{"formula": "AlF3 (bulk)", "sg": "R-3c", "case": "etch reaction AlF3(s) + 3 HCOOH(g) → Al(HCOO)3(g) + 3 HF(g)", "xc": "HSE06-D3(BJ)//r2SCAN+rVV10", "remark": "only r2SCAN+rVV10 has a lab check's verdict", "overall reaction energy per atom removed [eV]": 2.98}